Calculated properties

## Ru2AlGa3 (C2)
DFT-PBEsol results
remark: doubtful: two programs disagree under PBEsol
RuAl2–RuGa2 mixing energy (Fddd endmembers as reference): -0.972 meV atom⁻¹

## RuAlGa (Fdd2, #43)
SCAN results
remark: doubtful: it includes the strain energy of another functional's geometry
RuAl2–RuGa2 mixing energy (Fddd endmembers as reference): -25.11 meV atom⁻¹